formula, system, theory, remark, piezoelectric constant e33 [C/m²], piezoelectric constant e31 [C/m²], piezoelectric constant e15 [C/m²], "piezoelectric constant e31,f of a clamped film [C/m²]"
"AlN (wurtzite), Zn content 8.33% and Ti content 8.33% of cation sites", "(0001) film, 0% epitaxial strain, one Al₄₀Zn₄Ti₄N₄₈ SQS supercell, single-domain state", DFT (PBEsol), not checked against measurements, 1.83, -0.63, -0.29, -1.33
"AlN (wurtzite), B content 8.33% of cation sites", "(0001) film, -3% epitaxial strain, one Al₄₄B₄N₄₈ SQS supercell, single-domain state", DFT (PBEsol), not checked against measurements, 0.88, -0.78, -0.53, -1.01